First-principles data

crystal; symmetry; functional; permittivity at 633 nm (ε1); permittivity at 633 nm (ε2)
intermetallic Ti₂Pd₂In; P4₂/mnm; r2SCAN meta-GGA; -3.9; 26
TiV3W4; Pmmm; r2SCAN meta-GGA; 0.97; 24
Ti₃CNS; P-3m1; r2SCAN meta-GGA; -8.4; 13
erbium manganese silicide Er₂Mn₃Si₅; P4/mnc; r2SCAN meta-GGA; 7.5; 20
intermetallic Sr₂Cu₆ZnAl; C2/m; r2SCAN meta-GGA; -10; 10
Ni8Si2As; Immm; r2SCAN meta-GGA; -8.2; 16
intermetallic Hf₃Pt₂AuZn₃; P-62m; r2SCAN meta-GGA; 9.1; 27
intermetallic ZrCo₂Cu; P4/mmm; r2SCAN meta-GGA; 12; 40
yttrium cobalt silicide YCo₂Si₄; Pnma; r2SCAN meta-GGA; 16; 19
holmium nickel carbide Ho₄Ni₁₃C₄; Cmmm; r2SCAN meta-GGA; -0.97; 20
iridium germanide Ir₂Ge₃; R-3c; r2SCAN meta-GGA; 10; 17
intermetallic NbRuPdPt; Pmmm; r2SCAN meta-GGA; 1.3; 44